HSE06 on r2SCAN geometries gives an O atom (bonded to 3 In and 1 Ga; to 2 In and 1 Ga without the defect; 3.98 Å from the defect) at an O vacancy (charge +2; the missing O was bonded to 1 Ga and 2 Zn; nearest metals Zn at 2.2 Å, Ga at 2.5 Å, Zn at 2.8 Å, Ga at 3.1 Å and Ga at 3.5 Å) in amorphous InGaZnO4 (remark: such values missed their lab check; a learned potential made the glass) a ¹⁷O quadrupolar coupling constant C_Q of 2.56 MHz.